Relaxed structures from a DFT study of P on C's site at the Si core of the basal 90° Shockley partial in SiC (P63mc)

They can include metastable forms and reference structures, such as a clean host or a free molecule. Learned potentials proposed many of the starting structures, and made any amorphous part.

The defect in the dipole's cell (C447PSi448, charge +1), relaxed in r2SCAN:
896
Lattice="19.5304 -20.1947 -1.4829 17.7455 20.1947 1.5496 0 0 12.3107" pbc="T T T"
C 7.011 -2.979 -0.084
Si 5.334 -2.254 -0.104
Si 26.378 -1.985 -0.074
C 19.105 -17.97 -0.036
Si 20.904 -17.347 -0.037
C 20.984 -15.453 -0.012
C 15.69 -15.424 -0.015
Si 17.464 -14.801 -0.01
Si 22.777 -14.831 -0.005
C 17.499 -12.908 0.012
C 22.814 -12.926 0.021
Si 15.736 -12.275 0.014
Si 21.04 -12.293 0.019
Si 26.39 -12.325 0.045
C 10.428 -10.413 0.024
C 15.734 -10.396 0.033
C 21.048 -10.397 0.037
C 26.4 -10.406 0.05
Si 13.961 -9.777 0.033
Si 19.268 -9.764 0.04
Si 24.618 -9.765 0.047
C 8.647 -7.95 0.006
Si 10.418 -7.355 0.038
Si 26.411 -7.228 0.048
C 31.817 -5.318 0.026
Si 6.934 -4.852 -0.033
Si 28.195 -4.594 0.028
C 33.744 -2.812 -0.009
C 28.224 -2.597 -0.033
Si 31.982 -2.148 -0.027
C 13.938 -7.899 0.052
C 19.244 -7.867 0.06
C 24.615 -7.847 0.062
C 29.976 -7.828 0.051
Si 15.692 -7.259 0.061
Si 21.013 -7.24 0.065
C 10.41 -5.507 0.062
C 15.639 -5.375 0.086
C 20.959 -5.345 0.088
C 26.401 -5.31 0.055
Si 12.135 -4.818 0.085
Si 17.384 -4.728 0.091
Si 22.723 -4.705 0.092
C 12.081 -2.934 0.133
C 17.268 -2.835 0.115
C 22.568 -2.801 0.103
Si 15.472 -2.218 0.125
Si 20.743 -2.183 0.103
C 20.561 -0.298 0.138
Si 18.753 0.328 0.128
Si 10.318 -2.407 0.156
C 15.249 -0.333 0.153
Si 13.421 0.279 0.199
Si 24.042 0.382 0.187
C 25.855 -0.187 0.286
C 9.895 -0.574 0.453
C 8.308 -0.559 1.101
C 29.629 -0.187 1.299
C 4.438 -2.876 1.447
Si 7.889 -2.392 1.442
Si 2.716 -2.214 1.449
C 2.933 -0.319 1.41
Si 4.761 0.291 1.364
Si 31.423 0.391 1.422
C 4.939 2.182 1.429
Si 6.778 2.765 1.438
Si 18.249 -17.333 1.505
C 23.657 -15.474 1.53
C 18.329 -15.442 1.526
Si 14.835 -14.774 1.527
Si 20.111 -14.815 1.531
C 14.857 -12.893 1.549
Si 7.766 -7.348 1.538
C 7.779 -5.494 1.521
C 31.008 -2.758 1.528
Si 34.678 -2.185 1.523
Si 29.236 -2.038 1.497
C 34.884 -0.291 1.487
Si 36.689 0.333 1.498
C 31.589 2.277 1.497
Si 33.365 2.884 1.51
Si 28.17 3.028 1.526
C 6.82 4.673 1.494
C 28.18 4.873 1.541
Si 29.951 5.456 1.539
Si 10.433 10.431 1.543
C 15.802 12.309 1.529
C 21.1 12.284 1.534
Si 17.587 12.932 1.527
Si 22.871 12.888 1.535
Si 12.247 12.971 1.527
C 17.647 14.824 1.505
C 22.908 14.764 1.511
Si 14.107 15.484 1.501
Si 19.438 15.452 1.5
C 19.558 17.349 1.468
Si 17.816 17.995 1.468
C 25.488 -12.951 1.577
C 20.15 -12.915 1.554
Si 13.092 -12.268 1.551
Si 18.382 -12.285 1.555
Si 23.711 -12.305 1.567
C 13.087 -10.404 1.568
C 18.386 -10.396 1.575
C 23.722 -10.398 1.583
Si 11.312 -9.804 1.566
Si 16.611 -9.766 1.576
Si 21.934 -9.771 1.583
Si 27.295 -9.766 1.594
C 11.3 -7.943 1.577
C 16.584 -7.876 1.597
C 21.912 -7.871 1.602
C 27.3 -7.836 1.6
Si 13.051 -7.297 1.593
Si 23.685 -7.258 1.606
Si 18.346 -7.246 1.603
Si 29.084 -7.182 1.589
C 13.016 -5.424 1.62
C 18.288 -5.357 1.626
C 23.639 -5.361 1.626
C 29.096 -5.234 1.576
Si 9.54 -4.916 1.602
Si 25.457 -4.901 1.624
Si 14.747 -4.752 1.63
Si 20.042 -4.717 1.632
Si 30.935 -4.661 1.562
C 10.509 2.084 1.648
C 21.238 2.247 1.647
C 26.433 2.396 1.642
Si 12.302 2.768 1.648
Si 17.694 2.841 1.641
Si 22.983 2.885 1.647
C 12.237 4.671 1.605
C 17.613 4.728 1.612
C 22.92 4.764 1.612
Si 8.627 5.282 1.561
Si 14.019 5.331 1.604
Si 19.376 5.37 1.608
Si 24.662 5.439 1.598
C 8.637 7.215 1.555
C 13.992 7.239 1.579
C 19.339 7.26 1.584
C 24.642 7.305 1.578
C 29.954 7.323 1.559
Si 12.205 7.861 1.57
Si 17.558 7.881 1.579
Si 22.868 7.899 1.58
Si 28.18 7.926 1.563
C 12.208 9.776 1.55
C 17.551 9.772 1.557
C 22.856 9.769 1.563
Si 15.778 10.407 1.551
Si 21.089 10.399 1.556
Si 26.397 10.383 1.566
C 9.556 -3.087 1.667
C 14.646 -2.859 1.662
C 19.918 -2.82 1.656
P 25.353 -2.733 1.666
Si 12.862 -2.26 1.682
Si 18.107 -2.199 1.656
Si 23.238 -2.075 1.668
C 17.911 -0.314 1.671
C 23.181 -0.229 1.723
Si 16.096 0.311 1.683
Si 21.38 0.371 1.683
C 15.934 2.203 1.651
C 12.574 -0.377 1.764
Si 10.702 0.185 1.892
Si 26.639 0.558 1.886
Si 7.492 0.205 2.747
Si 28.848 0.555 2.807
C 5.62 -0.361 2.874
C 19.105 -17.97 3.041
Si 20.904 -17.347 3.041
Si 6.934 -4.852 3.045
C 7.011 -2.979 2.993
Si 5.334 -2.254 2.974
C 32.242 -0.261 2.977
Si 2.076 0.32 2.957
Si 34.043 0.351 3.021
C 7.685 2.103 2.967
C 2.242 2.212 2.98
C 34.208 2.24 3.047
C 29.01 2.399 3.045
Si 4.057 2.823 2.975
Si 30.773 2.948 3.045
Si 5.93 5.327 3.034
C 14.979 14.84 3.044
C 20.291 14.808 3.044
Si 22.071 15.422 3.041
Si 16.784 15.465 3.039
C 16.9 17.363 3.013
C 20.984 -15.453 3.066
C 15.69 -15.423 3.062
Si 17.464 -14.801 3.068
Si 22.777 -14.831 3.073
C 17.499 -12.908 3.09
C 22.814 -12.926 3.1
Si 15.736 -12.275 3.092
Si 21.04 -12.293 3.099
Si 26.39 -12.325 3.124
C 10.428 -10.413 3.102
C 15.734 -10.396 3.111
C 21.049 -10.397 3.12
C 26.4 -10.405 3.131
Si 13.961 -9.777 3.111
Si 19.268 -9.764 3.119
Si 24.618 -9.765 3.129
C 8.647 -7.95 3.083
C 13.938 -7.899 3.13
C 19.245 -7.867 3.139
C 24.615 -7.846 3.144
C 29.976 -7.828 3.129
Si 10.418 -7.355 3.116
Si 15.692 -7.259 3.139
Si 21.013 -7.24 3.145
C 10.41 -5.507 3.14
C 31.817 -5.318 3.104
Si 28.192 -4.592 3.121
C 33.743 -2.812 3.068
C 28.216 -2.597 3.108
Si 31.982 -2.148 3.054
Si 9.544 2.69 3.139
C 9.528 4.624 3.118
C 14.934 4.71 3.149
C 25.545 4.839 3.137
C 30.813 4.819 3.072
Si 11.32 5.293 3.133
Si 16.707 5.355 3.146
Si 22.028 5.387 3.147
Si 27.302 5.474 3.091
C 11.312 7.217 3.111
C 16.671 7.253 3.121
C 21.995 7.27 3.123
C 27.295 7.331 3.1
Si 9.533 7.857 3.095
Si 14.885 7.872 3.115
Si 20.219 7.886 3.12
Si 25.519 7.918 3.113
C 9.54 9.781 3.083
C 14.883 9.772 3.093
C 20.207 9.769 3.099
C 25.511 9.776 3.106
Si 13.107 10.414 3.086
Si 18.439 10.405 3.092
Si 23.737 10.389 3.099
C 13.129 12.328 3.069
C 18.459 12.3 3.069
C 23.739 12.261 3.079
Si 14.924 12.943 3.065
Si 20.235 12.919 3.068
Si 26.412 -7.228 3.16
C 15.64 -5.375 3.164
C 20.96 -5.344 3.165
C 26.402 -5.311 3.18
Si 12.136 -4.818 3.163
Si 17.384 -4.728 3.17
Si 22.724 -4.705 3.175
C 12.081 -2.934 3.211
C 17.268 -2.835 3.195
C 22.57 -2.801 3.225
Si 10.318 -2.407 3.234
Si 15.472 -2.218 3.204
Si 20.743 -2.183 3.214
C 15.249 -0.333 3.232
C 20.561 -0.298 3.22
Si 18.753 0.328 3.211
C 13.243 2.17 3.2
C 18.6 2.219 3.185
C 23.869 2.267 3.193
Si 15.015 2.819 3.185
Si 20.348 2.862 3.184
Si 25.571 2.983 3.18
C 20.273 4.743 3.153
Si 13.421 0.279 3.277
Si 24.043 0.385 3.287
Si 26.372 -1.978 3.415
C 25.86 -0.173 3.409
C 9.894 -0.574 3.53
C 8.308 -0.559 4.178
C 29.628 -0.191 4.385
Si 4.761 0.291 4.441
C 4.439 -2.876 4.524
Si 7.889 -2.392 4.519
Si 2.716 -2.214 4.527
C 2.933 -0.319 4.487
Si 31.422 0.392 4.503
C 4.939 2.182 4.506
Si 6.778 2.765 4.515
C 19.558 17.349 4.546
Si 17.816 17.996 4.546
C 18.01 19.891 4.519
Si 18.249 -17.333 4.583
C 23.657 -15.474 4.608
C 18.329 -15.441 4.604
Si 14.836 -14.774 4.605
Si 20.111 -14.814 4.609
C 14.857 -12.892 4.627
C 20.15 -12.915 4.633
Si 13.092 -12.268 4.629
Si 18.382 -12.284 4.634
Si 23.711 -12.303 4.645
C 13.087 -10.403 4.646
Si 11.312 -9.804 4.644
Si 7.766 -7.348 4.616
C 7.778 -5.494 4.599
Si 30.936 -4.664 4.643
C 31.022 -2.762 4.613
Si 34.679 -2.185 4.601
Si 29.255 -2.048 4.599
C 34.884 -0.291 4.564
Si 36.689 0.333 4.576
C 31.59 2.278 4.576
Si 33.366 2.885 4.588
Si 28.172 3.034 4.607
C 6.82 4.673 4.572
C 28.181 4.878 4.619
Si 8.627 5.282 4.639
Si 29.952 5.457 4.617
C 8.637 7.215 4.633
C 29.955 7.324 4.637
Si 12.205 7.861 4.648
Si 28.18 7.926 4.641
C 12.208 9.776 4.628
C 17.551 9.772 4.635
C 22.856 9.769 4.641
Si 10.433 10.431 4.621
Si 15.778 10.407 4.628
Si 21.089 10.399 4.634
Si 26.397 10.384 4.644
C 15.802 12.309 4.607
C 21.1 12.284 4.611
Si 17.587 12.932 4.604
Si 22.871 12.888 4.613
Si 12.247 12.971 4.605
C 17.647 14.824 4.582
C 22.909 14.764 4.588
Si 14.107 15.484 4.579
Si 19.438 15.452 4.577
C 25.488 -12.95 4.655
C 18.386 -10.395 4.654
C 23.724 -10.396 4.663
Si 16.611 -9.765 4.654
Si 21.94 -9.76 4.661
Si 27.296 -9.766 4.677
C 11.3 -7.943 4.655
C 16.584 -7.876 4.675
C 21.927 -7.852 4.679
C 27.305 -7.841 4.69
Si 13.051 -7.297 4.671
Si 18.346 -7.245 4.681
Si 23.706 -7.217 4.685
Si 29.087 -7.182 4.67
C 13.016 -5.424 4.698
C 18.289 -5.357 4.704
C 23.666 -5.306 4.703
C 29.099 -5.241 4.658
Si 9.54 -4.916 4.68
Si 14.747 -4.752 4.708
Si 20.043 -4.717 4.712
Si 25.451 -4.656 4.715
C 9.556 -3.087 4.744
C 14.646 -2.859 4.741
C 19.911 -2.823 4.745
Si 18.105 -2.2 4.74
C 10.509 2.084 4.726
C 15.934 2.203 4.729
C 21.247 2.233 4.724
C 26.433 2.416 4.727
Si 12.302 2.768 4.726
Si 17.695 2.841 4.72
Si 22.984 2.885 4.726
C 12.237 4.671 4.682
C 17.613 4.728 4.69
C 22.92 4.765 4.69
Si 14.019 5.331 4.682
Si 19.376 5.37 4.687
Si 24.662 5.439 4.676
C 13.992 7.239 4.657
C 19.339 7.26 4.662
C 24.642 7.306 4.656
Si 17.558 7.881 4.657
Si 22.868 7.899 4.658
C 25.361 -2.745 4.787
Si 12.862 -2.26 4.76
Si 23.478 -2.147 4.754
C 12.574 -0.377 4.842
C 17.91 -0.315 4.751
C 23.215 -0.275 4.801
Si 16.097 0.311 4.762
Si 21.408 0.345 4.762
Si 10.702 0.185 4.97
Si 26.633 0.588 4.992
Si 7.491 0.205 5.825
Si 28.845 0.56 5.889
C 5.62 -0.361 5.952
Si 2.077 0.32 6.035
C 7.685 2.103 6.045
C 19.106 -17.97 6.119
Si 20.904 -17.347 6.119
C 20.984 -15.453 6.144
C 15.691 -15.423 6.14
Si 17.464 -14.801 6.146
Si 6.934 -4.852 6.123
C 7.011 -2.979 6.071
C 33.747 -2.812 6.148
Si 5.334 -2.254 6.051
Si 31.987 -2.149 6.135
C 32.244 -0.261 6.055
Si 34.044 0.351 6.099
C 2.242 2.212 6.058
C 34.209 2.24 6.125
C 29.014 2.404 6.122
Si 4.057 2.823 6.053
Si 30.774 2.95 6.123
C 30.814 4.821 6.15
Si 5.93 5.327 6.112
C 13.129 12.327 6.146
C 18.459 12.3 6.147
Si 14.924 12.943 6.142
Si 20.235 12.919 6.145
C 14.98 14.84 6.121
C 20.291 14.808 6.121
Si 22.072 15.423 6.118
Si 16.784 15.465 6.117
C 16.901 17.363 6.09
Si 22.777 -14.831 6.151
C 17.499 -12.908 6.168
C 22.814 -12.924 6.178
Si 15.736 -12.275 6.169
Si 21.041 -12.29 6.176
Si 26.388 -12.323 6.202
C 10.428 -10.412 6.18
C 15.734 -10.396 6.189
C 21.051 -10.392 6.195
C 26.398 -10.404 6.209
Si 13.961 -9.777 6.189
Si 19.27 -9.762 6.196
Si 24.619 -9.755 6.204
C 8.647 -7.95 6.161
C 13.938 -7.899 6.207
C 19.248 -7.864 6.216
C 24.616 -7.833 6.22
C 29.978 -7.83 6.208
Si 10.418 -7.355 6.193
Si 15.692 -7.259 6.217
Si 21.019 -7.233 6.222
Si 26.403 -7.189 6.224
C 10.41 -5.507 6.217
C 15.64 -5.375 6.242
C 20.966 -5.339 6.243
C 26.389 -5.262 6.237
C 31.819 -5.319 6.183
Si 12.135 -4.818 6.241
Si 17.385 -4.728 6.248
Si 28.187 -4.58 6.194
C 28.179 -2.601 6.16
Si 9.544 2.69 6.217
C 9.528 4.624 6.196
C 14.934 4.71 6.227
C 20.274 4.74 6.23
C 25.543 4.844 6.217
Si 11.32 5.293 6.211
Si 16.707 5.355 6.224
Si 22.028 5.387 6.224
Si 27.301 5.475 6.17
C 11.312 7.217 6.188
C 16.671 7.253 6.199
C 21.995 7.27 6.2
C 27.295 7.332 6.178
Si 9.533 7.858 6.173
Si 14.885 7.872 6.193
Si 20.219 7.886 6.197
Si 25.519 7.918 6.191
C 9.541 9.781 6.161
C 14.883 9.772 6.171
C 20.208 9.769 6.176
C 25.51 9.777 6.184
Si 13.107 10.414 6.164
Si 18.439 10.405 6.17
Si 23.737 10.389 6.177
C 23.739 12.261 6.157
Si 22.733 -4.693 6.252
C 12.08 -2.934 6.288
C 17.266 -2.836 6.275
C 22.616 -2.798 6.281
Si 10.317 -2.407 6.312
Si 15.471 -2.218 6.283
Si 20.782 -2.184 6.278
Si 26.231 -2.068 6.32
C 15.249 -0.333 6.31
C 20.571 -0.302 6.295
Si 18.761 0.326 6.286
C 13.243 2.17 6.278
C 18.603 2.217 6.262
C 23.867 2.265 6.27
Si 15.015 2.819 6.263
Si 20.352 2.855 6.259
Si 25.567 2.988 6.26
Si 13.421 0.279 6.355
Si 24.045 0.378 6.357
C 25.843 -0.211 6.465
C 9.894 -0.574 6.608
C 8.308 -0.559 7.256
C 29.626 -0.19 7.459
Si 4.761 0.291 7.519
C 4.439 -2.876 7.602
Si 7.889 -2.392 7.597
Si 2.716 -2.214 7.605
C 2.933 -0.319 7.565
C 34.886 -0.291 7.642
Si 31.421 0.391 7.58
C 4.939 2.182 7.584
Si 6.778 2.765 7.593
C 6.82 4.673 7.649
C 19.558 17.349 7.623
Si 17.817 17.995 7.623
C 18.01 19.891 7.597
Si 18.249 -17.332 7.66
C 23.657 -15.474 7.686
C 18.329 -15.441 7.681
Si 14.835 -14.774 7.683
Si 20.111 -14.814 7.686
C 25.487 -12.95 7.732
C 14.857 -12.893 7.704
C 20.15 -12.914 7.71
Si 13.092 -12.268 7.706
Si 18.382 -12.284 7.711
Si 23.712 -12.3 7.722
C 13.087 -10.404 7.723
C 18.387 -10.394 7.73
C 23.724 -10.392 7.738
Si 11.312 -9.804 7.722
Si 16.611 -9.765 7.732
Si 21.941 -9.758 7.738
Si 27.293 -9.756 7.749
C 11.3 -7.943 7.733
Si 7.766 -7.348 7.694
Si 13.051 -7.297 7.748
Si 29.085 -7.178 7.744
C 7.778 -5.494 7.676
C 29.099 -5.239 7.731
Si 30.933 -4.662 7.717
C 31.009 -2.759 7.683
Si 34.682 -2.185 7.678
Si 29.223 -2.048 7.654
Si 36.69 0.333 7.653
C 31.59 2.278 7.653
Si 33.366 2.884 7.666
Si 28.17 3.031 7.682
C 28.18 4.875 7.697
Si 8.627 5.283 7.716
Si 29.951 5.457 7.694
C 8.636 7.216 7.711
C 13.992 7.239 7.734
C 19.339 7.259 7.739
C 24.641 7.308 7.734
C 29.954 7.324 7.714
Si 12.205 7.861 7.725
Si 17.558 7.881 7.734
Si 22.867 7.899 7.735
Si 28.18 7.927 7.718
C 12.209 9.776 7.706
C 17.551 9.771 7.712
C 22.856 9.769 7.718
Si 10.433 10.432 7.699
Si 15.778 10.407 7.706
Si 21.088 10.399 7.712
Si 26.396 10.384 7.722
C 15.802 12.309 7.684
C 21.1 12.285 7.689
Si 17.587 12.931 7.682
Si 22.871 12.889 7.69
Si 12.248 12.971 7.684
C 17.647 14.824 7.659
C 22.908 14.764 7.666
Si 14.108 15.484 7.658
Si 19.438 15.452 7.655
C 16.586 -7.875 7.752
C 21.927 -7.851 7.757
C 27.3 -7.825 7.756
Si 18.348 -7.244 7.758
Si 23.705 -7.214 7.762
C 13.015 -5.424 7.775
C 18.291 -5.355 7.781
C 23.666 -5.31 7.783
Si 9.54 -4.916 7.757
Si 14.746 -4.752 7.785
Si 20.048 -4.714 7.787
Si 25.447 -4.651 7.785
C 9.556 -3.087 7.822
C 14.644 -2.86 7.818
C 19.928 -2.821 7.812
C 25.348 -2.748 7.823
Si 12.861 -2.26 7.837
Si 18.115 -2.2 7.812
Si 23.48 -2.153 7.825
C 17.915 -0.315 7.826
Si 16.099 0.31 7.839
Si 21.412 0.342 7.838
C 10.509 2.084 7.804
C 15.936 2.203 7.806
C 21.247 2.232 7.803
C 26.432 2.4 7.796
Si 12.301 2.768 7.803
Si 17.697 2.84 7.797
Si 22.983 2.883 7.802
C 12.236 4.671 7.76
C 17.613 4.727 7.767
C 22.92 4.765 7.767
Si 14.019 5.331 7.759
Si 19.377 5.368 7.764
Si 24.66 5.442 7.753
C 12.573 -0.377 7.92
C 23.215 -0.277 7.877
Si 10.701 0.185 8.048
Si 26.626 0.559 8.043
Si 7.491 0.205 8.903
C 5.62 -0.361 9.03
Si 28.841 0.556 8.961
C 7.011 -2.979 9.149
Si 5.334 -2.254 9.129
C 32.246 -0.262 9.13
Si 2.077 0.32 9.113
C 7.685 2.103 9.123
C 2.243 2.212 9.136
Si 4.057 2.823 9.131
C 19.106 -17.97 9.197
Si 20.904 -17.347 9.196
C 20.984 -15.453 9.221
C 15.69 -15.423 9.217
Si 17.464 -14.801 9.223
Si 22.777 -14.831 9.228
C 17.499 -12.908 9.245
Si 15.736 -12.275 9.247
C 8.647 -7.95 9.239
Si 6.934 -4.852 9.2
C 33.748 -2.812 9.222
C 28.18 -2.6 9.228
Si 31.987 -2.149 9.204
Si 34.045 0.351 9.175
C 34.209 2.24 9.202
C 29.012 2.401 9.198
Si 30.773 2.949 9.199
C 30.814 4.82 9.227
Si 5.93 5.327 9.189
Si 27.301 5.475 9.246
Si 9.532 7.86 9.25
C 9.538 9.784 9.238
C 14.884 9.772 9.248
Si 13.108 10.414 9.242
Si 18.439 10.405 9.247
C 13.131 12.326 9.224
C 18.459 12.3 9.225
C 23.739 12.261 9.235
Si 14.925 12.943 9.22
Si 20.235 12.919 9.223
C 14.981 14.839 9.199
C 20.291 14.808 9.199
Si 22.071 15.423 9.196
Si 16.785 15.465 9.195
C 16.903 17.362 9.168
C 22.814 -12.924 9.254
Si 21.041 -12.29 9.253
Si 26.388 -12.323 9.277
C 10.428 -10.413 9.257
C 15.734 -10.396 9.266
C 21.051 -10.392 9.272
C 26.398 -10.404 9.282
Si 13.961 -9.777 9.266
Si 19.27 -9.762 9.274
Si 24.619 -9.755 9.281
C 13.938 -7.899 9.285
C 19.248 -7.864 9.294
C 24.616 -7.833 9.297
C 29.978 -7.83 9.282
Si 10.418 -7.355 9.271
Si 15.692 -7.259 9.293
Si 21.019 -7.233 9.299
Si 26.403 -7.189 9.295
C 10.41 -5.507 9.295
C 15.64 -5.375 9.319
C 20.966 -5.339 9.322
C 26.39 -5.263 9.31
C 31.819 -5.32 9.257
Si 12.135 -4.818 9.318
Si 17.384 -4.728 9.323
Si 22.733 -4.693 9.327
Si 28.187 -4.58 9.265
C 17.266 -2.836 9.346
Si 26.232 -2.069 9.333
C 18.603 2.217 9.34
C 23.867 2.265 9.347
Si 9.544 2.69 9.294
Si 15.015 2.819 9.339
Si 20.352 2.855 9.336
Si 25.568 2.986 9.328
C 9.528 4.624 9.274
C 14.934 4.71 9.304
C 20.274 4.74 9.307
C 25.544 4.842 9.291
Si 11.32 5.294 9.289
Si 16.707 5.355 9.301
Si 22.028 5.386 9.302
C 11.311 7.218 9.266
C 16.671 7.252 9.276
C 21.995 7.27 9.278
C 27.294 7.332 9.256
Si 14.885 7.872 9.27
Si 20.219 7.886 9.275
Si 25.519 7.918 9.269
C 20.208 9.769 9.254
C 25.51 9.777 9.262
Si 23.737 10.389 9.254
C 12.08 -2.934 9.366
C 22.617 -2.798 9.36
Si 10.317 -2.407 9.389
Si 15.471 -2.218 9.357
Si 20.782 -2.185 9.352
C 15.249 -0.333 9.386
C 20.571 -0.302 9.373
Si 13.422 0.279 9.431
Si 18.761 0.326 9.363
Si 24.043 0.377 9.427
C 13.243 2.17 9.355
C 25.84 -0.212 9.532
C 9.894 -0.574 9.686
C 8.308 -0.559 10.334
C 29.634 -0.19 10.531
C 2.933 -0.319 10.643
Si 4.761 0.291 10.597
Si 18.249 -17.333 10.738
C 4.439 -2.876 10.68
Si 7.889 -2.392 10.675
Si 2.716 -2.214 10.682
Si 29.253 -2.047 10.707
C 34.885 -0.291 10.719
Si 36.689 0.333 10.731
Si 31.425 0.391 10.655
C 4.939 2.182 10.661
C 31.591 2.278 10.73
Si 6.778 2.765 10.671
Si 33.366 2.885 10.743
C 6.82 4.673 10.727
C 17.647 14.824 10.738
C 22.908 14.764 10.744
Si 14.108 15.484 10.734
Si 19.438 15.452 10.733
C 19.558 17.349 10.701
Si 17.817 17.995 10.701
C 18.01 19.891 10.675
C 23.657 -15.474 10.763
C 18.329 -15.442 10.759
Si 14.835 -14.774 10.76
Si 20.111 -14.814 10.763
C 25.488 -12.95 10.809
C 14.857 -12.893 10.782
C 20.15 -12.915 10.786
Si 13.092 -12.268 10.784
Si 18.382 -12.284 10.788
Si 23.711 -12.303 10.799
C 13.087 -10.404 10.801
C 18.386 -10.395 10.807
C 23.723 -10.396 10.814
Si 11.312 -9.804 10.799
Si 16.611 -9.765 10.809
Si 21.94 -9.761 10.816
Si 27.296 -9.766 10.821
C 11.3 -7.943 10.81
C 16.584 -7.876 10.829
C 21.927 -7.852 10.835
C 27.305 -7.84 10.822
Si 7.766 -7.348 10.771
Si 13.051 -7.297 10.826
Si 18.346 -7.245 10.835
Si 23.705 -7.217 10.839
Si 29.087 -7.182 10.818
C 7.778 -5.494 10.754
C 29.1 -5.242 10.804
Si 9.54 -4.916 10.835
Si 30.937 -4.664 10.792
C 31.021 -2.762 10.753
Si 34.679 -2.185 10.755
Si 28.172 3.035 10.756
C 12.236 4.671 10.837
C 17.613 4.728 10.845
C 22.92 4.765 10.845
C 28.181 4.878 10.774
Si 8.627 5.283 10.794
Si 14.019 5.331 10.837
Si 19.376 5.37 10.84
Si 24.662 5.438 10.831
Si 29.951 5.457 10.771
C 8.636 7.216 10.788
C 13.992 7.239 10.812
C 19.339 7.26 10.817
C 24.642 7.305 10.812
C 29.955 7.324 10.792
Si 12.205 7.861 10.803
Si 17.558 7.881 10.812
Si 22.868 7.899 10.813
Si 28.18 7.926 10.796
C 12.209 9.776 10.783
C 17.551 9.772 10.79
C 22.856 9.769 10.796
Si 10.433 10.432 10.775
Si 15.778 10.407 10.784
Si 21.089 10.399 10.789
Si 26.396 10.384 10.799
C 15.802 12.309 10.763
C 21.1 12.284 10.767
Si 17.587 12.931 10.76
Si 22.871 12.888 10.768
Si 12.248 12.971 10.759
C 13.016 -5.424 10.853
C 18.288 -5.357 10.858
C 23.666 -5.307 10.862
Si 14.747 -4.752 10.862
Si 20.043 -4.717 10.862
Si 25.451 -4.658 10.854
C 9.556 -3.087 10.9
C 14.646 -2.859 10.895
C 19.911 -2.823 10.878
C 25.363 -2.748 10.86
Si 12.862 -2.26 10.915
Si 18.105 -2.2 10.884
Si 23.479 -2.148 10.897
C 17.911 -0.315 10.902
Si 16.097 0.311 10.915
Si 21.408 0.345 10.915
C 10.509 2.084 10.881
C 15.934 2.203 10.883
C 21.247 2.233 10.881
C 26.433 2.414 10.867
Si 12.301 2.768 10.88
Si 17.695 2.841 10.873
Si 22.984 2.884 10.879
C 12.573 -0.377 10.997
C 23.215 -0.275 10.954
Si 10.702 0.185 11.125
Si 26.631 0.584 11.096
Si 7.492 0.205 11.98
Si 28.845 0.558 12.031
C 5.62 -0.361 12.108
C 32.244 -0.261 12.208
Si 2.076 0.32 12.19
C 7.685 2.103 12.2
C 2.242 2.212 12.213
Si 4.057 2.823 12.208
C 16.901 17.363 12.246
Si 34.045 0.351 12.253
C 34.208 2.24 12.28
C 29.011 2.4 12.274
Si 30.773 2.948 12.276
C 30.813 4.819 12.305
Si 5.93 5.327 12.266
Si 27.302 5.473 12.325
C 11.312 7.217 12.343
C 27.295 7.331 12.334
Si 9.533 7.858 12.327
Si 14.885 7.872 12.348
Si 25.519 7.918 12.346
C 9.541 9.781 12.315
C 14.883 9.772 12.326
C 20.208 9.769 12.332
C 25.511 9.776 12.339
Si 13.107 10.414 12.319
Si 18.439 10.404 12.325
Si 23.737 10.389 12.332
C 13.129 12.327 12.302
C 18.459 12.3 12.303
C 23.739 12.261 12.312
Si 14.924 12.943 12.298
Si 20.235 12.919 12.301
C 14.98 14.84 12.277
C 20.291 14.808 12.277
Si 22.071 15.422 12.274
Si 16.784 15.465 12.272
C 13.243 2.17 12.432
C 18.6 2.219 12.416
C 23.867 2.266 12.425
Si 9.544 2.69 12.372
Si 15.015 2.819 12.417
Si 20.348 2.862 12.411
Si 25.57 2.982 12.411
C 9.528 4.624 12.351
C 14.934 4.71 12.382
C 20.273 4.743 12.384
C 25.545 4.838 12.371
Si 11.32 5.293 12.366
Si 16.707 5.355 12.378
Si 22.028 5.387 12.379
C 16.671 7.253 12.354
C 21.995 7.27 12.356
Si 20.219 7.886 12.352
C 18.01 19.891 13.752
